r²SCAN gives Cu4Ti2Sc(1 0 1) surface (I4/mmm, tetragonal) (Cu-terminated, with Ti beneath) a mean tensile surface stress (τ11 + τ22)/2 of 1.7 N/m.